With vdW-DF-cx, we obtain for In2GaSb3 (Imm2) (+3.6% uniaxial strain along [100]) (remark: doubtful: the gap is so narrow that the bands may be crossed or inverted) a calculated minimum direct band gap of 0.068 eV.
With PET-OMAD-S (machine-learned potential), we obtain for MoNbCN (P3m1) an elastic modulus C44 of 193.6 GPa.
With MACE-MPA-0 (machine-learned potential), we obtain for Cd2Hg2S3Te (P3m1) a lowest ω_opt(Γ) (< 0 if imaginary) of 22.58 cm^-1.
Calculations on VGeSi (Fdd2) (+1.5% uniaxial strain along [100]) with r2SCAN yield a maximum distance from Ge to its first-shell neighbors of 2.792 angstrom and an average transverse strain of -0.269 %.
With PBEsol+U, we obtain for Ca2TiSnO6 (P4/mmm) a calculated energy gap of 2.1 eV.
With LDA, we obtain for SrCaRu2O6 (Imm2) a V/N of 11 Å^3/atom.
With PET-MAD-S 1.6 (machine-learned potential), we obtain for Ti2CN (R-3m) (+0.8% uniaxial strain along [0001]) a V/N of 10 Å^3/atom.
Calculations on MgZnO2 (Pm) (+1% biaxial strain in the (010) plane) with vdW-DF-cx yield an electron effective mass of 0.26 m0.
Calculations on TiMo (Cmmm) (+3% uniaxial strain along [001], other dimensions held) with EAM (force field) (remark: doubtful: it relaxed to a cell whose proportions differ from the given one's by over 8%) yield a strain energy E_s of 12.29 meV/atom and a tension-positive uniaxial stress of 7.685 GPa.
With GW (G0W0@PBEsol), we obtain for AlBN2 (P-4m2) (-3.6% biaxial strain in the (001) plane, other dimensions held) a calculated minimum direct band gap of 4.946 eV.
With TPSS, we obtain for ReAg (Cmmm) a V/N of 16 Å^3/atom.
With PBEsol, we obtain for gallium niobate (P2/m) a direction-averaged hole mass m_h (harmonic mean) of 1.264 m0.
Calculations on MgZnNF (P-6m2) (-3% biaxial strain in the (0001) plane, other dimensions held) with PBEsol yield a lowest ω_opt(Γ) (< 0 if imaginary) of 135.5 cm^-1.
With non-SCC DFTB+LJ (tight binding), we obtain for a 2D sheet of molybdenum disulfide (+1.2% biaxial strain in its plane) (remark: without LO-TO splitting) a highest Γ-point phonon frequency of 716 cm^-1.
With PBE0@PBE, we obtain for a sheet of Mo3S4Te2 (-0.8% uniaxial strain along a shortest lattice vector) a calculated energy gap of 2.7 eV.
With r2SCAN, we obtain for Zr3Ge3N8 (R-3m) (remark: doubtful) a lattice constant c of 15.00 angstrom.
Calculations on ZrMoO5 (Pm) (+2% biaxial strain in the (010) plane, other dimensions held) with PBE yield a direction-averaged hole mass m_h (harmonic mean) of 1.893 m0.
With PET-OMAD-S (machine-learned potential), we obtain for Sc4YN5 (R-3m) an elastic modulus C44 of 155.8 GPa, a Poisson's ratio (Voigt–Reuss–Hill average) of 0.184, a longitudinal sound speed in the polycrystalline material of 9.167 km s⁻¹, a S-wave velocity of the polycrystalline material of 5.704 km s⁻¹ and an elastic Debye temperature θ_D of 823.2 K.
Calculations on Al6P2As3Sb (Cm) (on the lattice of Ga6P2As3Sb) with PBE yield an electron effective mass of 0.33 m0.
With LDA, we obtain for KCrS2 (R-3m) (-3.6% biaxial strain in the (0001) plane, other dimensions held) a total magnetic moment per atom of 0.8 μ_B/atom.
With BLYP, we obtain for Ta6CN2 (P312) a lowest ω_opt(Γ) (< 0 if imaginary) of 111.1 cm^-1.
Calculations on titanium aluminide (R-3m) with AM05 yield a formation enthalpy of -0.2 eV/atom. As measured, TiAl (P4/mmm) has a formation enthalpy of -17.4 kcal/mol (298 K).
With SevenNet-l3i5 (machine-learned potential), we obtain for WMoN2 (Pmm2) (+0.75% uniaxial strain along [010]) a strain energy E_s of 0.741 meV/atom and a tension-positive uniaxial stress of 3.034 GPa.
Calculations on a 2D sheet of VSSe (on the lattice of MoSSe) with r2SCAN yield an EA of 5.5 eV.
Calculations on CdZnTe2 (P3m1) (-0.8% biaxial strain in the (0001) plane) with PBE yield a strain energy E_s of 1.016 meV/atom and an average in-plane normal stress (+ tensile, − compressive) of -0.616 GPa.
Calculations on CsCuO2 (Cmcm) (-1.5% biaxial strain in the (001) plane) with PBEsol (remark: doubtful) yield a static dielectric constant κ of 7.
With PBE, we obtain for MgCdSSe (Pmm2) (remark: without LO-TO splitting) a highest Γ-point phonon frequency of 318 cm^-1.
With PBE, we obtain for Y6WO12 (R-3) a formation enthalpy of -3.3 eV/atom. Experiment gives Y6WO12 (R-3) a formation enthalpy of -6694 kJ/mol.
With PBEsol, we obtain for NiPd3 (Pm-3m) (on the lattice of Al3Ni) (remark: doubtful) a Fermi-surface average of v_F of 2.647 10⁵ m/s.
Calculations on GeCO4 (C2) with SevenNet-0 (machine-learned potential) yield a Voigt–Reuss–Hill shear modulus of 33.51 GPa, a modulus of elasticity (Hill average) of 84.68 GPa, a Poisson's ratio (Voigt–Reuss–Hill average) of 0.263, a longitudinal sound speed in the polycrystalline material of 5.497 km s⁻¹, a S-wave velocity of the polycrystalline material of 3.116 km s⁻¹ and an elastic Debye temperature θ_D of 451.6 K.
With PBE+D4, we obtain for MgGaAlO4 (Imma) (-1.6% uniaxial strain along [100]) (remark: doubtful) a direction-averaged hole mass m_h (harmonic mean) of 1.667 m0.
With PBE, we obtain for In2NSb (P3m1) (remark: doubtful) a D(E) averaged from about 0.2 eV below to about 0.2 eV above E_F of 0.250 states/eV per atom and a Fermi-surface average of v_F of 8.139 10⁵ m/s.